Simulation summary

Crystal, Symmetry, Functional, ΔE_mix vs. P4/nmm KMgAs and P4/nmm KMgSb [meV/atom]
ordered KMgSb₀.₂₅As₀.₇₅, I4mm, LDA, 9.404